{"formula": "beta-Ga2O3", "sg": "C2/m", "case": "Cu interstitial, q = +1, n_def = 1 × 10²⁰ cm⁻³, no scattering by free carriers", "xc": "r2SCAN + T-matrix and Boltzmann transport", "remark": "this method missed its lab check on dopants that give free carriers; the defect's scattering is probably a little low", "mean phonon relaxation rate due to defect scattering at 1.5 THz [ns⁻¹]": 2.6, "mean phonon relaxation rate due to defect scattering at 2 THz [ns⁻¹]": 51, "mean phonon relaxation rate due to defect scattering at 3 THz [ns⁻¹]": 67, "mean phonon relaxation rate due to defect scattering at 4 THz [ns⁻¹]": 72, "mean phonon relaxation rate due to defect scattering at 6 THz [ns⁻¹]": 79}
{"formula": "zinc blende Ge0.5Si0.5", "case": "P interstitial, ordered structure, +1 charge state, defect concentration 1×10²⁰ cm⁻³, electron-phonon scattering neglected", "xc": "HSE06 (partly with r2SCAN force constants) + T-matrix and Boltzmann transport", "remark": "the same calculation in r2SCAN missed its lab check on dopants that give free carriers; from a small supercell, whose images affect the defect strongly; the real, disordered material conducts heat much less well; rough, as an atom is too loosely held to be harmonic", "mean phonon relaxation rate due to defect scattering at 0.5 THz [ns⁻¹]": 0.011, "mean phonon relaxation rate due to defect scattering at 1 THz [ns⁻¹]": 0.29, "mean phonon relaxation rate due to defect scattering at 1.5 THz [ns⁻¹]": 1.1, "mean phonon relaxation rate due to defect scattering at 2 THz [ns⁻¹]": 6.5, "mean phonon relaxation rate due to defect scattering at 3 THz [ns⁻¹]": 65, "mean phonon relaxation rate due to defect scattering at 4 THz [ns⁻¹]": 110}
{"formula": "zinc blende GaAs", "sg": "F-43m", "case": "C substitutional on Ga, uncharged, spin moment 1 μB per defect, 1e20 defects per cm³", "xc": "PBEsol (partly with r2SCAN force constants) + T-matrix and Boltzmann transport", "remark": "the same calculation in r2SCAN missed its lab check; leaves out scattering by the defect's spin or reorientation; the change in the bonds probably reaches beyond the atoms calculated; from a small supercell, whose images affect the defect strongly", "mean phonon relaxation rate due to defect scattering at 0.5 THz [ns⁻¹]": 0.032, "mean phonon relaxation rate due to defect scattering at 1 THz [ns⁻¹]": 0.59, "mean phonon relaxation rate due to defect scattering at 1.5 THz [ns⁻¹]": 5.1, "mean phonon relaxation rate due to defect scattering at 2 THz [ns⁻¹]": 27, "mean phonon relaxation rate due to defect scattering at 3 THz [ns⁻¹]": 67, "mean phonon relaxation rate due to defect scattering at 4 THz [ns⁻¹]": 11}
{"formula": "4H-SiC", "sg": "P6_3mc", "case": "Pt substitutional on C, polytype 4H, quasicubic carbon lattice site, 1×10^20 charge-neutral defects per cm³", "xc": "HSE06 (partly with r2SCAN force constants) + T-matrix and Boltzmann transport", "remark": "the same calculation in r2SCAN missed its lab check; from a small supercell, whose images affect the defect strongly", "mean phonon relaxation rate due to defect scattering at 2 THz [ns⁻¹]": 8.6, "mean phonon relaxation rate due to defect scattering at 3 THz [ns⁻¹]": 630, "mean phonon relaxation rate due to defect scattering at 4 THz [ns⁻¹]": 220, "mean phonon relaxation rate due to defect scattering at 6 THz [ns⁻¹]": 77, "mean phonon relaxation rate due to defect scattering at 8 THz [ns⁻¹]": 120, "mean phonon relaxation rate due to defect scattering at 12 THz [ns⁻¹]": 140}
{"formula": "wurtzite InN", "sg": "P63mc", "case": "Ga on In's site, neutral, 1e20 defects/cm³", "xc": "PBEsol (partly with r2SCAN force constants) + T-matrix and Boltzmann transport", "remark": "the same calculation in r2SCAN missed its lab check; the host's gap nearly or wholly closes in this functional", "mean phonon relaxation rate due to defect scattering at 0.5 THz [ns⁻¹]": 0.0078, "mean phonon relaxation rate due to defect scattering at 1 THz [ns⁻¹]": 0.13, "mean phonon relaxation rate due to defect scattering at 1.5 THz [ns⁻¹]": 0.73, "mean phonon relaxation rate due to defect scattering at 2 THz [ns⁻¹]": 2.6, "mean phonon relaxation rate due to defect scattering at 3 THz [ns⁻¹]": 26, "mean phonon relaxation rate due to defect scattering at 4 THz [ns⁻¹]": 49}
{"formula": "cubic InP", "sg": "F-43m", "case": "B interstitial, q = +1, n_def = 1 × 10²⁰ cm⁻³, no scattering by free carriers", "xc": "HSE06 (partly with r2SCAN force constants) + T-matrix and Boltzmann transport", "remark": "the same calculation in r2SCAN missed its lab check on dopants that give free carriers; the defect's scattering is probably a little low", "mean phonon relaxation rate due to defect scattering at 0.5 THz [ns⁻¹]": 0.062, "mean phonon relaxation rate due to defect scattering at 1 THz [ns⁻¹]": 2.5, "mean phonon relaxation rate due to defect scattering at 1.5 THz [ns⁻¹]": 86, "mean phonon relaxation rate due to defect scattering at 2 THz [ns⁻¹]": 51, "mean phonon relaxation rate due to defect scattering at 3 THz [ns⁻¹]": 38}
{"formula": "diamond cubic Si", "sg": "Fd-3m", "case": "Ge on Si's site, neutral, 1e20 defects/cm³", "xc": "HSE06 (partly with r2SCAN force constants) + T-matrix and Boltzmann transport", "remark": "the same calculation in r2SCAN missed its lab check", "mean phonon relaxation rate due to defect scattering at 1 THz [ns⁻¹]": 0.072, "mean phonon relaxation rate due to defect scattering at 1.5 THz [ns⁻¹]": 0.45, "mean phonon relaxation rate due to defect scattering at 2 THz [ns⁻¹]": 2.0, "mean phonon relaxation rate due to defect scattering at 3 THz [ns⁻¹]": 53, "mean phonon relaxation rate due to defect scattering at 4 THz [ns⁻¹]": 89, "mean phonon relaxation rate due to defect scattering at 6 THz [ns⁻¹]": 44}
{"formula": "ZnInGaO4", "sg": "R3m", "case": "Ta on Ga's site, ordered model, charge +2, no free-carrier scattering, 1e20 defects/cm³", "xc": "HSE06 (partly with r2SCAN force constants) + T-matrix and Boltzmann transport", "remark": "the same calculation in r2SCAN missed its lab check on dopants that give free carriers; the defect's scattering is probably a little low; the real, disordered material conducts heat much less well", "mean phonon relaxation rate due to defect scattering at 0.5 THz [ns⁻¹]": 0.025, "mean phonon relaxation rate due to defect scattering at 1 THz [ns⁻¹]": 0.45, "mean phonon relaxation rate due to defect scattering at 1.5 THz [ns⁻¹]": 2.9, "mean phonon relaxation rate due to defect scattering at 2 THz [ns⁻¹]": 13, "mean phonon relaxation rate due to defect scattering at 3 THz [ns⁻¹]": 49, "mean phonon relaxation rate due to defect scattering at 4 THz [ns⁻¹]": 59}
{"formula": "wurtzite AlN", "sg": "P6_3mc", "case": "Se substitutional on N, q = +1, n_def = 1 × 10²⁰ cm⁻³, no scattering by free carriers", "xc": "PBEsol (partly with r2SCAN force constants) + T-matrix and Boltzmann transport", "remark": "the same calculation in r2SCAN missed its lab check on dopants that give free carriers; the defect's scattering is probably a little low", "mean phonon relaxation rate due to defect scattering at 2 THz [ns⁻¹]": 1.9, "mean phonon relaxation rate due to defect scattering at 3 THz [ns⁻¹]": 42, "mean phonon relaxation rate due to defect scattering at 4 THz [ns⁻¹]": 350, "mean phonon relaxation rate due to defect scattering at 6 THz [ns⁻¹]": 85, "mean phonon relaxation rate due to defect scattering at 8 THz [ns⁻¹]": 120, "mean phonon relaxation rate due to defect scattering at 12 THz [ns⁻¹]": 140}
{"formula": "cubic diamond (C)", "case": "substitutional Cl dopant, defect density 1e20 cm-3, -1 charge state, 2 unpaired spins, electron-phonon scattering not included", "xc": "HSE06 (partly with r2SCAN force constants) + T-matrix and Boltzmann transport", "remark": "the same calculation in r2SCAN missed its lab check on dopants that give free carriers; leaves out scattering by the defect's spin or reorientation; from a small supercell, whose images affect the defect strongly", "mean phonon relaxation rate due to defect scattering at 4 THz [ns⁻¹]": 0.70, "mean phonon relaxation rate due to defect scattering at 6 THz [ns⁻¹]": 5.7, "mean phonon relaxation rate due to defect scattering at 8 THz [ns⁻¹]": 75, "mean phonon relaxation rate due to defect scattering at 12 THz [ns⁻¹]": 170, "mean phonon relaxation rate due to defect scattering at 16 THz [ns⁻¹]": 140, "mean phonon relaxation rate due to defect scattering at 24 THz [ns⁻¹]": 150}
{"formula": "zinc blende InAs", "sg": "F-43m", "case": "Ti substitutional on In, q = +1, n_def = 1 × 10²⁰ cm⁻³, no scattering by free carriers", "xc": "HSE06 (partly with r2SCAN force constants) + T-matrix and Boltzmann transport", "remark": "the same calculation in r2SCAN missed its lab check on dopants that give free carriers; the defect's scattering is probably a little low", "mean phonon relaxation rate due to defect scattering at 0.5 THz [ns⁻¹]": 0.11, "mean phonon relaxation rate due to defect scattering at 1 THz [ns⁻¹]": 3.1, "mean phonon relaxation rate due to defect scattering at 1.5 THz [ns⁻¹]": 24, "mean phonon relaxation rate due to defect scattering at 2 THz [ns⁻¹]": 64}
{"formula": "cubic AlAs", "case": "H interstitial, q = -1, n_def = 1 × 10²⁰ cm⁻³, no scattering by free carriers", "xc": "HSE06 (partly with r2SCAN force constants) + T-matrix and Boltzmann transport", "remark": "the same calculation in r2SCAN missed its lab check on dopants that give free carriers; the defect's scattering is probably a little low", "mean phonon relaxation rate due to defect scattering at 0.5 THz [ns⁻¹]": 0.014, "mean phonon relaxation rate due to defect scattering at 1 THz [ns⁻¹]": 0.28, "mean phonon relaxation rate due to defect scattering at 1.5 THz [ns⁻¹]": 2.6, "mean phonon relaxation rate due to defect scattering at 2 THz [ns⁻¹]": 71, "mean phonon relaxation rate due to defect scattering at 3 THz [ns⁻¹]": 69, "mean phonon relaxation rate due to defect scattering at 4 THz [ns⁻¹]": 48}
{"formula": "rutile GeO2", "sg": "P42/mnm", "case": "vacancy on Ge's site, charge -4, no free-carrier scattering, 1e20 defects/cm³", "xc": "HSE06 (partly with r2SCAN force constants) + T-matrix and Boltzmann transport", "remark": "the same calculation in r2SCAN missed its lab check on dopants that give free carriers; the defect's scattering is probably a little low; the change in the bonds probably reaches beyond the atoms calculated; a lower structure may have been missed; this charge state may not be the stable one", "mean phonon relaxation rate due to defect scattering at 1.5 THz [ns⁻¹]": 1.5, "mean phonon relaxation rate due to defect scattering at 2 THz [ns⁻¹]": 4.4, "mean phonon relaxation rate due to defect scattering at 3 THz [ns⁻¹]": 25, "mean phonon relaxation rate due to defect scattering at 4 THz [ns⁻¹]": 120, "mean phonon relaxation rate due to defect scattering at 6 THz [ns⁻¹]": 180, "mean phonon relaxation rate due to defect scattering at 8 THz [ns⁻¹]": 230}
{"formula": "wurtzite ZnO", "case": "As substitutional on Zn, q = +1, n_def = 1 × 10²⁰ cm⁻³, no scattering by free carriers", "xc": "PBEsol (partly with r2SCAN force constants) + T-matrix and Boltzmann transport", "remark": "the same calculation in r2SCAN missed its lab check on dopants that give free carriers; the defect's scattering is probably a little low; rough, as an atom is too loosely held to be harmonic; rough, as it relaxed to another structure than r2SCAN's; that move may be an artifact of one k-point", "mean phonon relaxation rate due to defect scattering at 1.5 THz [ns⁻¹]": 84, "mean phonon relaxation rate due to defect scattering at 2 THz [ns⁻¹]": 48, "mean phonon relaxation rate due to defect scattering at 3 THz [ns⁻¹]": 55, "mean phonon relaxation rate due to defect scattering at 4 THz [ns⁻¹]": 51}
{"formula": "monoclinic HfO2", "sg": "P2_1/c", "case": "Be substitutional on Hf, q = -2, Be relaxed into a vacancy–Be_i-like complex, phonon–electron scattering omitted, n_def = 1 × 10^20 cm^-3", "xc": "PBEsol (partly with r2SCAN force constants) + T-matrix and Boltzmann transport", "remark": "the same calculation in r2SCAN missed its lab check on dopants that give free carriers; the defect's scattering is probably a little low; the host's anharmonic force constants fit less well than usual", "mean phonon relaxation rate due to defect scattering at 1.5 THz [ns⁻¹]": 13, "mean phonon relaxation rate due to defect scattering at 2 THz [ns⁻¹]": 42, "mean phonon relaxation rate due to defect scattering at 3 THz [ns⁻¹]": 75, "mean phonon relaxation rate due to defect scattering at 4 THz [ns⁻¹]": 82, "mean phonon relaxation rate due to defect scattering at 6 THz [ns⁻¹]": 97, "mean phonon relaxation rate due to defect scattering at 8 THz [ns⁻¹]": 90}
{"formula": "diamond-cubic Ge", "sg": "Fd-3m", "case": "Fe interstitial, defect density 1e20 cm-3, +1 charge state, 3 unpaired spins, electron-phonon scattering not included", "xc": "r2SCAN + T-matrix and Boltzmann transport", "remark": "this method missed its lab check on dopants that give free carriers; leaves out scattering by the defect's spin or reorientation; rough, as its electronic state depends on the k-points; rough, as an atom is too loosely held to be harmonic", "mean phonon relaxation rate due to defect scattering at 0.5 THz [ns⁻¹]": 0.080, "mean phonon relaxation rate due to defect scattering at 1 THz [ns⁻¹]": 96, "mean phonon relaxation rate due to defect scattering at 1.5 THz [ns⁻¹]": 53, "mean phonon relaxation rate due to defect scattering at 2 THz [ns⁻¹]": 38, "mean phonon relaxation rate due to defect scattering at 3 THz [ns⁻¹]": 49, "mean phonon relaxation rate due to defect scattering at 4 THz [ns⁻¹]": 28}
{"formula": "bixbyite In2O3", "sg": "Ia-3", "case": "interstitial H, charge +1, no free-carrier scattering, 1e20 defects/cm³", "xc": "r2SCAN + T-matrix and Boltzmann transport", "remark": "this method missed its lab check on dopants that give free carriers; the defect's scattering is probably a little low", "mean phonon relaxation rate due to defect scattering at 0.5 THz [ns⁻¹]": 0.010, "mean phonon relaxation rate due to defect scattering at 1 THz [ns⁻¹]": 0.17, "mean phonon relaxation rate due to defect scattering at 1.5 THz [ns⁻¹]": 1.0, "mean phonon relaxation rate due to defect scattering at 2 THz [ns⁻¹]": 4.3, "mean phonon relaxation rate due to defect scattering at 3 THz [ns⁻¹]": 21, "mean phonon relaxation rate due to defect scattering at 4 THz [ns⁻¹]": 26}
{"formula": "rock salt MgO", "case": "Pt substitutional on Mg, charge q = 0, 2S = 2, n_def = 1×10²⁰ cm⁻³", "xc": "r2SCAN + T-matrix and Boltzmann transport", "remark": "this method missed its lab check; leaves out scattering by the defect's spin or reorientation", "mean phonon relaxation rate due to defect scattering at 2 THz [ns⁻¹]": 9.8, "mean phonon relaxation rate due to defect scattering at 3 THz [ns⁻¹]": 340, "mean phonon relaxation rate due to defect scattering at 4 THz [ns⁻¹]": 230, "mean phonon relaxation rate due to defect scattering at 6 THz [ns⁻¹]": 57, "mean phonon relaxation rate due to defect scattering at 8 THz [ns⁻¹]": 51, "mean phonon relaxation rate due to defect scattering at 12 THz [ns⁻¹]": 130}
{"formula": "beta-Si3N4", "sg": "P63/m", "case": "Sc on Si's site, charge -1, no free-carrier scattering, 1e20 defects/cm³", "xc": "PBEsol (partly with r2SCAN force constants) + T-matrix and Boltzmann transport", "remark": "the same calculation in r2SCAN missed its lab check on dopants that give free carriers; the defect's scattering is probably a little low; this method makes the pure crystal's conductivity far too high", "mean phonon relaxation rate due to defect scattering at 2 THz [ns⁻¹]": 2.4, "mean phonon relaxation rate due to defect scattering at 3 THz [ns⁻¹]": 30, "mean phonon relaxation rate due to defect scattering at 4 THz [ns⁻¹]": 110, "mean phonon relaxation rate due to defect scattering at 6 THz [ns⁻¹]": 200, "mean phonon relaxation rate due to defect scattering at 8 THz [ns⁻¹]": 170, "mean phonon relaxation rate due to defect scattering at 12 THz [ns⁻¹]": 110}
{"formula": "wurtzite BeO", "case": "C substitutional on Be, q = +2, n_def = 1 × 10²⁰ cm⁻³, no scattering by free carriers", "xc": "r2SCAN + T-matrix and Boltzmann transport", "remark": "this method missed its lab check on dopants that give free carriers; the defect's scattering is probably a little low", "mean phonon relaxation rate due to defect scattering at 3 THz [ns⁻¹]": 0.21, "mean phonon relaxation rate due to defect scattering at 4 THz [ns⁻¹]": 0.80, "mean phonon relaxation rate due to defect scattering at 6 THz [ns⁻¹]": 6.5, "mean phonon relaxation rate due to defect scattering at 8 THz [ns⁻¹]": 37, "mean phonon relaxation rate due to defect scattering at 12 THz [ns⁻¹]": 170, "mean phonon relaxation rate due to defect scattering at 16 THz [ns⁻¹]": 220}
{"formula": "alpha-Al2O3", "sg": "R-3c", "case": "interstitial H, charge +1, no free-carrier scattering, 1e20 defects/cm³", "xc": "PBEsol (partly with r2SCAN force constants) + T-matrix and Boltzmann transport", "remark": "the same calculation in r2SCAN missed its lab check on dopants that give free carriers; the defect's scattering is probably a little low", "mean phonon relaxation rate due to defect scattering at 2 THz [ns⁻¹]": 0.16, "mean phonon relaxation rate due to defect scattering at 3 THz [ns⁻¹]": 0.94, "mean phonon relaxation rate due to defect scattering at 4 THz [ns⁻¹]": 3.7, "mean phonon relaxation rate due to defect scattering at 6 THz [ns⁻¹]": 39, "mean phonon relaxation rate due to defect scattering at 8 THz [ns⁻¹]": 66, "mean phonon relaxation rate due to defect scattering at 12 THz [ns⁻¹]": 93}
{"formula": "zinc blende GaP", "case": "N substitutional on P, charge state 0, 1×10²⁰ defects per cm³", "xc": "HSE06 (partly with r2SCAN force constants) + T-matrix and Boltzmann transport", "remark": "the same calculation in r2SCAN missed its lab check", "mean phonon relaxation rate due to defect scattering at 0.5 THz [ns⁻¹]": 0.0016, "mean phonon relaxation rate due to defect scattering at 1 THz [ns⁻¹]": 0.032, "mean phonon relaxation rate due to defect scattering at 1.5 THz [ns⁻¹]": 0.26, "mean phonon relaxation rate due to defect scattering at 2 THz [ns⁻¹]": 1.4, "mean phonon relaxation rate due to defect scattering at 3 THz [ns⁻¹]": 22}